First-principles data

Task: estimate the r2SCAN+rVV10 result for Mo0.75W0.25Se2 on PbI2.
Answer: E_bind 11.9 meV Å⁻², d_int 3.63 Å and interfacial dipole 0.0556 eV

Task: estimate the rev-vdW-DF2 result for NaB13C2 [Imma].
Answer: net magnetization 0.00 μB/atom

Q: What does r2SCAN+rVV10 give for ZrS2 (0001) (P-3m1) on a BiOF (001) (P4/nmm) substrate?
A: The ideal work of separation is 0.306 J/m2, the closest atomic contact across the interface is 2.92 Å and the interfacial dipole is 0.0537 eV.

Task: estimate the DFT (r2SCAN) result for W3TaC4 [P-6m2].
Answer: calculated band gap 0.00 eV

Q: What does DFT (r2SCAN) give for Ca4SnSb3 [P3m1]?
A: The shear modulus G is 16 GPa and the modulus of elasticity in tension is 42 GPa.

Task: estimate the DFT (r2SCAN) result for Mo7VSc4B8C4 [Amm2].
Answer: shear modulus G 181 GPa and modulus of elasticity in tension 442 GPa

Task: estimate the r2SCAN+rVV10 result for AlP (110) (F-43m) on an Y3TaO7 (100) (C222_1) substrate.
Answer: ideal work of separation 1.22 J/m2, closest atomic contact across the interface 1.77 Å and interfacial dipole 2.33 eV

Q: What does r2SCAN+rVV10 give for Au(111) on LaAlO3(10−10) (rhombohedral perovskite structure) (remark: this method failed a lab check: a work of adhesion's change between two substrates)?
A: The ideal work of separation is 0.790 J/m2, the effective work of adhesion min(W_sep, 2γ_metal) is 0.785 J/m2 and the contact angle is 111 °.